DFT results

tetragonal Pb4GeSe5 in I4
functional: mBEEF
directionally averaged hole effective mass (harmonic mean): 0.219 m₀

monoclinic HfZrSi4C6 in Cm
functional: TASK
directionally averaged hole effective mass (harmonic mean): 0.859 m₀

triclinic C32H34N2O2Te2 in P-1
functional: r²SCAN+rVV10
directionally averaged hole effective mass (harmonic mean): 2.579 m₀

rhombohedral La4Ti3O12 in R-3, -3% biaxial strain in the (11-20) plane
functional: r2SCAN
directionally averaged hole effective mass (harmonic mean): 1.150 m₀
strain energy per atom: 23.32 meV/atom
mean in-plane stress (negative in compression): -10.31 GPa

triclinic C7H7NO3Te in P-1
functional: r²SCAN+rVV10
remark: doubtful
directionally averaged hole effective mass (harmonic mean): 1.761 m₀

trigonal BAl2N2As in P3m1
functional: r²SCAN-L
directionally averaged hole effective mass (harmonic mean): 0.335 m₀

triclinic C20H14N2 in P-1, at 3 GPa
functional: vdW-DF2
directionally averaged hole effective mass (harmonic mean): 2.605 m₀

monoclinic PdSeBr in C2/m, on the lattice of PdSBr
functional: MS2
remark: doubtful
directionally averaged hole effective mass (harmonic mean): 1.352 m₀